* CaTaNO2 (space group P4mm): TASK mean electron mass 0.62 m_e